Simulation summary

clean (111) surface of iridium, band of the symmetric C-H stretch of CH3 bonded to Pt (3 modes per cell) at the reacting site after the step Pt(MeCp)Me3 → C9H15Pt* + H* (Pt(MeCp)Me3 dissociates at a C-H bond of the ring's methyl), 1.0 nm² cell | DFT (PBEsol) (remark: the product may have lower forms) | average length of the stretching bonds 1.102 Å
WO₃ (tungstia) (space group P2₁/c), strontium on the tungsten site | r2SCAN meta-GGA (remark: the spin is unsure) | unpaired electron number in the q = +4 state 2 | unpaired electron number in the q = +2 state 0.0 | unpaired electron number in the q = 0 state 0.0 | unpaired electron number in the q = -2 state 0.0 | unpaired electron number in the q = -4 state 0.0 | Sr site-projected magnetic moment inside the PAW augmentation sphere, defect charge +4 0.00 Bohr magnetons
the reaction Co(CH2CHCH2)(CO)3* → Co(CH2CHCH)(CO)3* + H* on Si-terminated CoSi2(111) precovered with 2.7 N(CH3)2 per nm², 1.49 nm² cell | r2SCAN+rVV10//rev-vdW-DF2 (remark: the same calculation in rev-vdW-DF2 missed its lab check on clean surfaces' barriers) | E_a from the adsorbed reactant 0.21 eV
wet-etch step in which HBr in water breaks the Ga-O bond of the Ga₂O₃ cluster model Ga(OH)₂(H₂O)-OGa(OH)₂(H₂O), 3 further explicit waters, etchant at 1 mol/L, its parts already together, a path on which the metal first binds the new group | LC-ωPBE-D3(BJ)/SMD//B3LYP-D4 (remark: this method missed its lab check; includes the metal's uptake of water; the metal may hold too few waters; forms with a further bridge, which can be much lower, were left out) | ΔG(separated reactants → reactant complex) at 25 °C -30.0 kJ mol⁻¹ | Gibbs free energy of the first transition state (Ga-Br bond formation and H transfer) relative to the separated reactants at 25 °C -15.2 kJ mol⁻¹
isolated Mn adatom on Hf(0001) | RPBE (remark: the same calculation in r2SCAN+rVV10 missed its lab check on barriers; the adatom is metastable, as it's lower once it enters or rearranges the surface; the slab's magnetism may be an artefact) | hopping barrier along the easiest diffusion direction 0.079 eV
(111) face of bare aluminum, ordered monolayer of the phosphonic acid C6H7O3P (R-PO(OH)2 → RPO3H* + ½ H2, R = phenyl) | rev-vdW-DF2 (remark: this kind of calculation missed its lab check) | most favourable monolayer density in terms of energy per molecule (of 3.63, 4.15 and 4.84) 3.63 molecules/nm²
bare θ-TaN(0001), ending in Ta, O atom (in C6MoO6; bonded to C, and to 3 Ta of the surface; one of 2 alike) of reacted Mo(CO)6 (split into C5MoO5 (on Ta) and CO (on Ta)), coverage 1.12 per nm² | r2SCAN+rVV10 (remark: the surface is metastable, as it has a lower form; other products may be lower) | d(O–C) 1.45 Å | length of the shortest bond from oxygen to surface tantalum 2.15 Å | largest O(adsorbate)–Ta(surface) bond distance 2.31 Å | height relative to the topmost heavy atom of the surface before adsorption 1.4 Å
Co (cobalt metal) (space group P6₃/mmc), diffusion of interstitial fluorine, ferromagnetic, at the highest saddle for diffusion in three dimensions, F next to 7 Co | RPBE | closest F-Co contact 1.91 Å | F offset from the nearest ideal Co position 1.46 Å | F jump distance 1.53 Å
reactant complex of the gas-phase protolysis TaH3Cp2 + HI → TaH2Cp2I + H2, singlet | ωB97X-D3(BJ) | hydrogen–hydrogen distance for the bond formed by the reaction 1.41 Å | Mayer bond index for the H-H bond formed by the reaction 0.12
Cl-terminated Si₀.₅Ge₀.₅(100)-(2×1) with one Cl per dimer atom, etch step H(g) → H (on the site's neighbour Si), with the surface's Si-Si parted (the first reaction of H• near the Ge-Si back bond of (*Ge)(*Si)(*SiCl)GeCl), near the site: one Si that starts bonded to Si at 2.35, Si at 2.37, Si at 2.38 and Ge at 2.41 Å, 1.22 nm² cell | HSE06-D3(BJ)//r2SCAN+rVV10 (remark: this method missed its lab check on barriers; another bond may react more easily; one random arrangement of the alloy; semilocal DFT tends to lower or remove radicals' barriers; the saddle may be that of another motion) | reaction barrier measured from the adsorbed initial state 0.07 eV | ΔE‡ measured from the separated reactants 0.04 eV | back-reaction barrier 1.00 eV | overall activation energy (maximum energy increase from any state to any subsequent state) 0.07 eV
the reaction Al(N(CH3)2)3* → Al(N(CH3)2)2* + N(CH3)2* on Al-terminated RuAl(100) precovered with 5.0 Cl per nm², 1.61 nm² cell | harmonic transition-state theory on rev-vdW-DF2 (remark: this method missed its lab check on clean surfaces' barriers; the layer rearranges into a higher form than its reference, and a lower one may exist; any barrier to entering the layer is left out; may be too fast, as any rise to the separated fragments isn't counted) | log10 of the probability of reaction per impinging gas molecule at 300 °C, provided the layer does not block it 0.0
reaction TaCp(CO)4(g) + 2 SiH4(g) → TaSi2(s) + 5/2 C2H4(g) + 4 CO(g) + 3/2 H2(g) | rev-vdW-DF2 (remark: this method missed its lab check, putting depositions too far uphill) | ZPE-uncorrected reaction energy (electronic energies only) 2.12 eV | Gibbs free energy of reaction at 200 °C and 1 bar partial pressure of each gas -1.27 eV | Gibbs free energy of reaction at 300 °C and 1 bar partial pressure of each gas -1.98 eV | Gibbs free energy of reaction at 400 °C and 1 bar partial pressure of each gas -2.68 eV
amorphous InZnO_x (In/Zn = 1/3), In atom (bonded to 6 O; to 4 O without the defect; 2.59 Å from the defect) at interstitial H (charge +1; as a hydroxyl; nearest metals Zn at 2.3 Å, Zn at 2.5 Å, In at 2.6 Å, In at 2.9 Å and Zn at 2.9 Å) | LAK on r2SCAN geometries (remark: such values missed their lab check, which had only other elements; a learned potential made the glass; includes a lasting rearrangement of the glass) | ¹¹⁵In quadrupolar coupling constant C_Q -236 MHz
the reaction cyclo[CH(SiCl)CHCHCHCH]* → (Cp)* + SiCl* on Sc/Si-terminated ScSi(010) (axes c < a < b) | harmonic transition-state theory on rev-vdW-DF2 (remark: this method missed its lab check on barriers; a bond is so stretched that an adsorbate may be little more than its pieces; the path may rise further; only an estimate, as no saddle converged) | log10 k_b (s⁻¹ per site, unit coverages) at 300 °C -7.6
polar orthorhombic (Pca21) HfO2 with Sr on 6.25% of the cation sites and compensating vacancies on 3.12% of the O sites, clamped to the polar phase's (111) plane at +2% biaxial strain, in its own lowest orientation, one quasi-random Hf30Sr2O62 cell | DFT (PBEsol) (remark: not checked against measurements; the polar phase is strongly distorted; the best-oriented polar phase is strongly distorted) | energy above the polar Pca2_1 film 0.0 meV per formula unit
amorphous In-Ga-Zn oxide (In:Ga:Zn = 5:1:3), Zn atom (bonded to 3 O; to 5 O without the defect; 3.36 Å from the defect) at interstitial H (charge -1; as H on metal; nearest metals In at 1.8 Å, In at 1.9 Å, Zn at 2.8 Å, Ga at 2.9 Å and Zn at 3.2 Å) | LAK on r2SCAN geometries (remark: such values missed their lab check; a learned potential made the glass; usually not the lowest form at this charge) | C_Q (e²qQ/h) of ⁶⁷Zn 44.6 MHz
*Al(C₂H₅)Cl → *AlCl + *C₂H₅ on the Al-terminated (101̄1) facet of Ni₂Al₃ | harmonic transition-state theory on r2SCAN+rVV10//rev-vdW-DF2 (remark: the same calculation in rev-vdW-DF2 missed its lab check on barriers; the barrier may be too low, as DFT didn't follow the whole path) | log10(k_f/s⁻¹) at 200 °C 8.7 | log10(k_f/s⁻¹) at 300 °C 9.4 | log10(k_f/s⁻¹) at 400 °C 9.8 | log10 k_b (s⁻¹ per site, unit coverages) at 300 °C 5.6
clean Si(100) with a buckled-dimer p(2×2) reconstruction, reaction AlMe2Cl → AlMeCl* + Me* (dissociative adsorption), 1.18 nm² cell | HSE06-D3(BJ)//r2SCAN+rVV10 (remark: its k-points omit Γ, so the gap may be too wide) | calculated thin-slab band gap including surface states before the reaction 0.80 eV | vacuum-referenced highest occupied level of the unreacted slab -5.50 eV | vacuum-referenced LUMO level of the slab prior to the reaction -4.70 eV | calculated final-state thin-slab band gap (products adsorbed, surface states included) 1.00 eV
O_i near Al₂O₃/As-terminated In₀.₅Ga₀.₅As(001), 3.1 Å into the In0.5Ga0.5As from interface 1, the upper As-terminated (001) face of In0.5Ga0.5As against Al2O3, bonded to 1 As + 1 Ga at charge 0, bonded to 1 Al + 1 Ga at charge -2, Fermi level at the VBM of In0.5Ga0.5As, against O2 molecules | HSE06 hybrid DFT (remark: one site in one model; its depth differs with its charge; not checked against measurements) | E^f (q = -2) -0.11 eV
bixbyite In2O3 (space group Ia-3), Hf on In's site next to a vacancy of In, charge -1, spin 1/2, on the In site with 6 O at a mean 2.18 Å and the In site with 6 O at a mean 2.19 Å, about C1 symmetry, nucleus: In with 6 O at 2.12 to 2.22 Å, 2.16 Å from the atom with the most spin | DD-PBE0 on HSE06 geometries (remark: this charge is never the stable one) | quadrupolar coupling constant C_Q of ¹¹⁵In -103 MHz | spin-up minus spin-down electron count in the atom's Voronoi cell -0.006 electrons
amorphous GaZnO_x (Ga/Zn = 2/1), Zn atom (bonded to 5 O; to 6 O without the defect; 2.97 Å from the defect) at an O vacancy with one H 2.5 Å away (charge -1; as H on metal; the missing O was bonded to 2 Ga and 2 Zn; the metals nearest to the vacant site are Zn at 1.6 Å, Ga at 2.1 Å, Ga at 2.2 Å, Zn at 2.4 Å and Ga at 3.6 Å) | r2SCAN meta-GGA (remark: such values missed their lab check; a learned potential made the glass; metals trap two of the electrons) | C_Q (e²qQ/h) of ⁶⁷Zn 21.5 MHz | electric field gradient asymmetry parameter 0.44
hydroxylated MgO(111), with 13.1 bridging OH per nm², reaction O-H* + Si2Cl6 → O-Si(SiCl3)Cl2* + HCl (first ligand exchange; SiCl3 = trichlorosilyl), 0.91 nm² cell | transition-state theory on HSE06-D3(BJ)//r2SCAN+rVV10 (remark: r2SCAN+rVV10 missed its lab check on barriers) | log10 of the gas-surface reaction rate per available site (s⁻¹) at a reactant partial pressure of 1 Torr and 400 °C 1.0 | log10 of the rate constant of crossing the barrier in s⁻¹ from the start of the path at 100 °C 6.1 | log10 of the rate constant of crossing the barrier in s⁻¹ from the start of the path at 200 °C 7.3 | log10 of the rate constant of crossing the barrier in s⁻¹ from the start of the path at 300 °C 8.1 | log10 of the rate constant of crossing the barrier in s⁻¹ from the start of the path at 400 °C 8.7
the reaction SiH3Cl* → SiH2Cl* + H* on Si-terminated NbSi2(10-12) precovered with 7.8 CH3 per nm², 1.53 nm² cell | harmonic transition-state theory on optB88-vdW//rev-vdW-DF2 (remark: the same calculation in rev-vdW-DF2 missed its lab check on clean surfaces' barriers; the surface itself rearranges; the layer rearranges into a higher form than its reference, and a lower one may exist; may include a further rebuilding of the surface; any barrier to entering the layer is left out) | log10 of the probability of reaction per impinging gas molecule at 300 °C, provided the layer does not block it -3.2
hydroxylated m-HfO₂(1̄11) surface (OH coverage: 2.3 nm⁻² terminal, 2.3 nm⁻² bridging), band of the antisymmetric Mo-O stretch of O bonded to Hf and Mo (2 modes per cell) at the reacting site before the step O-H* + O-MoO2Cl* → (O)2MoO2* + HCl (earlier: MoO2Cl2 binds at O-H and loses Cl as HCl), 1.3 nm² cell | r2SCAN+rVV10 (remark: other bonds also changed, which the equation doesn't show) | average length of the stretching bonds 1.774 Å | axial component of the bond's Cartesian interatomic force constant 31.4 eV/Å²